Computed values

wurtzite gallium mononitride (P63mc), germanium–hydrogen defect pair (Ge(Ga)–H(i)), defect charge 0, Cs point symmetry by HSE06 at r²SCAN's lattice → H-Ge bond distance at the defect site 1.667 Å
germanium-I, indium–hydrogen defect pair (In(Ge)–H(i)), at the experimental lattice constant, q = 0, point group Cs by DFT (r2SCAN) (remark: the cell may be too small) → bond length r(H–Ge) at the defect centre (64-site cell, one-point Brillouin-zone sampling) 1.567 Å, net integrated spin magnetization 0 μB